First-principles data

PET-OMat-S (machine-learned potential) run on Li₄AuInPb₂ [R3̄m] finished: shear modulus (VRH average) = 15.22 GPa, VRH-averaged elastic modulus E = 40.38 GPa, c11 = 67.66 GPa, c12 = 27.47 GPa, c13 = 20.96 GPa, c33 = 75.63 GPa
PET-OMat-S (machine-learned potential) run on HfTi₂NiSi₄ [Pm] finished: shear modulus (VRH average) = 58.70 GPa, VRH-averaged elastic modulus E = 155.1 GPa